Computed values

Al(N(CH₃)₂)Cl* → Al(N(CH₃)₂)* + Cl* on Al-terminated Ni₂Al₃(10-11); rev-vdW-DF2; dTS(Al-Cl), breaking bond 2.77 Å; magnitude of the imaginary vibrational wavenumber at the saddle point, slab kept rigid 34 1/cm; Bader charge on the adsorbate in the transition state (net) -1.25 e; ZPE correction to Ea,fwd -0.03 eV
reaction Al(EtCp)Cl* → Al(EtCp)* + Cl* on Al-terminated NiAl(100); rev-vdW-DF2; dTS(Al-Cl), breaking bond 3.09 Å; magnitude of the imaginary vibrational wavenumber at the saddle point, slab kept rigid 78 1/cm; Bader charge on the adsorbate in the transition state (net) -3.35 e; ZPE correction to Ea,fwd -0.02 eV
the reaction Al(N(CH3)2)3Cl* → Al(N(CH3)2)3* + Cl* on Al-terminated D023-ZrAl3(110); rev-vdW-DF2; dTS(Al-Cl), breaking bond 2.81 Å; magnitude of the imaginary vibrational wavenumber at the saddle point, slab kept rigid 76 1/cm; Bader charge on the adsorbate in the transition state (net) -1.31 e; ZPE correction to Ea,fwd -0.06 eV